Simulation summary

* O vacancy near the interface of SiO$_{2}$ on a Si$_{0.75}$Ge$_{0.25}$(110) layer strained to the Si lattice, d = 5.1 Å from interface 1 into a-SiO$_{2}$, local coordination 2 × Si: TASK (remark: one site in one model; one charge is only metastable; the carrier is trapped on other atoms nearby; its rebonding leaves an atom further out short of a bond; the defect moves or rebonds away from this site; not converged with the cell's size; the same calculation in HSE06 missed its lab check) ε(+2/+1) − E$_{VBM}$, Si$_{0.75}$Ge$_{0.25}$ -0.19 eV
* S on Si's site near the interface of pseudomorphic Si0.75Ge0.25 on Si(001), located in Si, interface 1 at a distance of 3.4 Å: HSE06 (remark: one site in one model; this method missed its lab check) ε(+2/+1) − E$_{VBM}$, Si$_{0.75}$Ge$_{0.25}$ 0.24 eV, ε(+1/0) − E$_{VBM}$, Si$_{0.75}$Ge$_{0.25}$ 0.66 eV
* H interstitial near the interface between HfO$_{2}$/SiO$_{2}$ and Si$_{0.75}$Ge$_{0.25}$(001) strained to Si, 0.0 Å into the Si0.75Ge0.25 from interface 1, the upper (001) face of Si0.75Ge0.25 against SiO2, bonded to 1 Ge + 1 Si at charge +1, bonded to 1 Si at charge -1: HISS (remark: one site in one model; the same calculation in HSE06 missed its lab check) ε(+1/0) − E$_{VBM}$, Si$_{0.75}$Ge$_{0.25}$ 0.60 eV, ε(0/-1) − E$_{VBM}$, Si$_{0.75}$Ge$_{0.25}$ 1.01 eV